Task: estimate the ωB97M-V//r2SCAN+rVV10 result for the reaction O-H* + Y(MeCp)3 → O-Y(MeCp)2* + MeCpH (Y(MeCp)3 = tris(methylcyclopentadienyl)yttrium) at a full inhibitor layer of aniline (bound by aniline + OH* → C6H6N* + H2O; 4.2 per nm²) on amorphous HfO2 surface with an OH density of 6.7 nm⁻² (supercell area of 1.19 nm²) (remark: not checked against measurements; a surface atom is drawn up, over an unknown barrier; from a constrained structure, not a true saddle; one patch of a glass that a learned potential made).
Answer: transition-state energy referenced to the reactants at infinite separation 2.65 eV, ΔE‡ (from the adsorbed state) 3.67 eV and increase in TS energy caused by the inhibitor, relative to the uninhibited surface, each at its best site 3.40 eV

Task: estimate the rev-vdW-DF2//r2SCAN+rVV10 result for the reaction W(CO)6 → W(CO)5* + CO* at a full inhibitor layer of (dimethylamino)trimethylsilane (bound by SiMe3(NMe2) → SiC5H14N* + ½ H2; 2.0 per nm²) on bare W(110) (1.48 nm² cell) (remark: not checked against measurements; the inhibitors move aside, over an unknown barrier).
Answer: reaction energy with the products still adsorbed, referenced to the separated reactants -3.39 eV